First-principles data

Crystal, Case, Theory, Remark, ⁶⁷Zn quadrupole coupling constant (C_Q) [MHz]
a-InGaZnO₄ (cooling rate 270 K/ps), "Zn atom (bonded to 4 O at 1.92 to 2.13 Å), defect-free quenched configuration #3", r2SCAN with semicore states, such values missed their lab check; a learned potential made the glass, 29.5